Simulation summary

Crystal  Space group  System  Theory  Result  experiment
CuK4P2  #166  -  DFT (PBEsol)  lattice constant a 5.483 Å; unit cell dimension c 26.07 Å; ρ 2.069 g/cm^3; average nearest-neighbor distance 2.804 Å; mean nearest-neighbour (NN) distance of copper for a coordination number of 2 2.156 Å  -
Au3CuPd2  #12  -  r2SCAN meta-GGA  lattice constant a 4.077 Å; unit cell dimension b 12.24 Å; unit cell dimension c 7.528 Å  -
C2TaZr  #166  -  r2SCAN meta-GGA  lattice constant a 3.236 Å; unit cell dimension c 31.79 Å  -
SiZr2  #140  Nb-on-Si substitution, 1 in 8  r2SCAN meta-GGA  lattice constant a 6.627 Å; unit cell dimension c 5.390 Å; mean dopant-site bond length (CN = 10) 2.847 Å; ΔV_atom/V_atom 1.675 %  -
Mo3Te8Ti  #25  -  r²SCAN+rVV10  lattice constant a 3.576 Å; unit cell dimension b 14.00 Å; unit cell dimension c 6.236 Å  -
NaO3Ta  #161  -  r2SCAN meta-GGA  lattice constant a 5.485 Å; unit cell dimension c 13.62 Å; ρ 7.071 g/cm^3; mean nearest-neighbour (NN) distance of tantalum for a coordination number of 6 1.983 Å  NaO3Ta (perovskite type, Pnma): density 7.119 g/cm³ (X-ray cell volume)
Au12Cu3Zn  #123  -  r2SCAN meta-GGA  lattice constant a 4.010 Å; unit cell dimension c 16.18 Å  -
AlAsGaSb  #8  -  DFT (PBEsol)  lattice constant a 7.223 Å; unit cell dimension b 4.170 Å; unit cell dimension c 7.241 Å; ρ 4.737 g/cm^3; average nearest-neighbor distance 2.507 Å; mean nearest-neighbour (NN) distance of antimony for a coordination number of 4 2.612 Å  -